DFT results

According to GGA-PBEsol, Bi2BaS3O3 (Cm, No. 8) has a formation energy from the elements of -0.90 eV atom⁻¹.
At the r²SCAN level, AgTaCl6 (R-3) (-0.75% biaxial strain in the (0001) plane) (remark: without LO-TO splitting) shows an ω_max(Γ) of 378 cm^-1.